Computed values

With HSE06, we obtain for MgYPd2 (space group Fm-3m) (remark: doubtful: it includes the strain energy of another functional's geometry) a formation energy of -0.9 eV/atom. Calculations on Ba2SnS4 (space group Ama2) with PBEsol yield a formation energy of -1.5 eV/atom. Calculations on Sn2Ge2STe3 (space group R3m) with PBEsol yield a formation energy of -0.2 eV/atom. Calculations on Pd7In (space group I4/mmm) with r²SCAN+SOC yield a formation energy of -0.3 eV/atom. With SCAN+rVV10, we obtain for MoWSe2Te2 (space group P3m1) a formation energy of -0.4 eV/atom. Calculations on Sc2NiPd (space group P4/mmm) with HSE06 yield a formation energy of -0.8 eV/atom. Calculations on CdHg2In3Sb3S3 (space group Cm) with PET-OMAD-S+D3(BJ) (machine-learned potential) yield a formation energy of -0.2 eV/atom. With PBEsol, we obtain for Ga2B2AsP3 (space group Pm) a formation energy of -0.2 eV/atom. With N12, we obtain for LaTi2Zn (space group P4mm) a formation energy of 0.0 eV/atom. Calculations on KCu2NbS4 (space group Ama2) with SCAN+rVV10 (remark: doubtful: it includes the strain energy of another functional's geometry) yield a formation energy of -1.0 eV/atom. Calculations on Sr2YAgSe4 (space group P2/m) with PET-OMAD-S (machine-learned potential) yield a formation energy of -1.6 eV/atom. Calculations on SnPt2S2Te3Se (space group Cm) with LDA (remark: doubtful: it includes the strain energy of another functional's geometry) yield a formation energy of -0.3 eV/atom. With MACE-MPA-0 (machine-learned potential), we obtain for InAlPSb (space group R3m) a formation energy of -0.2 eV/atom. With r²SCAN+rVV10, we obtain for Pd2S2IBr3 (space group Pm) a formation energy of -0.4 eV/atom. With MS1, we obtain for Cu3Te2 (space group P4mm) a formation energy of -0.1 eV/atom. With r²SCAN, we obtain for La2PtSn3 (space group Imm2) a formation energy of -0.9 eV/atom. With HSE06, we obtain for SrTa2Si2C (space group P4/mmm) a formation energy of -0.5 eV/atom. Calculations on Hf2VIrO8 (space group Cmm2) with PBEsol yield a formation energy of -2.5 eV/atom. Calculations on Sr2Cu2HfSe5 (space group C2/m) with PBEsol yield a formation energy of -1.3 eV/atom. With PET-OMat-S (machine-learned potential), we obtain for Hg3Zn2Se2Te3 (space group R3m) a formation energy of -0.3 eV/atom. With PBEsol, we obtain for CaYAu2Ga4 (space group Amm2) a formation energy of -0.7 eV/atom. Calculations on BaCuSeF (space group P4/nmm) with r²SCAN yield a formation energy of -2.3 eV/atom. Calculations on Mg3Hg4S5Se2 (space group R3m) with PBEsol yield a formation energy of -0.7 eV/atom. Calculations on Pt7Ni (space group Fm-3m) with LAK (remark: doubtful: it includes the strain energy of another functional's geometry) yield a formation energy of -0.1 eV/atom. With optB88-vdW, we obtain for Ta2Mo2CN (space group Imm2) (remark: doubtful: it includes the strain energy of another functional's geometry) a formation energy of -0.5 eV/atom. With LDA, we obtain for Ti2MoSb (space group P4/mmm) a formation energy of -0.4 eV/atom. Calculations on ordered Ga0.5Al0.5N (space group P3m1) with SCAN (remark: doubtful: it includes the strain energy of another functional's geometry) yield a formation energy of -1.1 eV/atom. Calculations on HfZrSe2Te2 (space group Pm) with BEEF-vdW yield a formation energy of -1.1 eV/atom. With HSE06, we obtain for Ge2BiGaTe5 (space group Cm) a formation energy of -0.1 eV/atom. Calculations on Sr2CaInO (space group P4/mmm) with MACE-MPA-0 (machine-learned potential) yield a formation energy of -1.4 eV/atom. With PET-OMAD-S+D3(BJ) (machine-learned potential), we obtain for Mg2Al2Se3Te2 (space group P-3m1) a formation energy of -0.8 eV/atom. With LDA, we obtain for W2AlSi3 (space group P4mm) a formation energy of -0.4 eV/atom.